Compound	Symmetry	Case	Functional	Specific surface energy [J/m²]
(010)-oriented PdNiSi$_2$ surface	No. 26	5.8 Å film	PET-OMat-S (machine-learned potential)	1.54